{"compound": "unsupported (001) nanosheet of 6 cation layers taken from the θ polymorph of Al2O3 (C2/m)", "system": "indexed on a 11.8 × 2.9 × 5.6 Å cell, 2×1 cell, with 1 × (O replaced by 2 Cl) on each face per 34 Å² cell", "method": "r2SCAN+rVV10", "remark": "not checked against measurements", "surface stress along the 5.81 Å cell edge (tensile positive) [N/m]": 0.41, "surface stress perpendicular to the 5.81 Å cell edge (tensile positive) [N/m]": 1.97, "absolute value of the shear surface stress τxy with x parallel to the 5.81 Å lattice vector [N/m]": 1.87}
{"compound": "unsupported slab model of β-Ga2O3(010) built from 10 cation layers of the C2/m crystal", "system": "top and bottom surfaces each with 7 HF added per 69 Å², Miller indices of the 12.2 × 3.0 × 5.8 Å cell", "method": "r2SCAN+rVV10", "remark": "not checked against measurements", "surface stress along the 5.81 Å cell edge (tensile positive) [N/m]": 0.61, "surface stress perpendicular to the 5.81 Å cell edge (tensile positive) [N/m]": -1.45, "absolute value of the shear surface stress τxy with x parallel to the 5.81 Å lattice vector [N/m]": 0.02}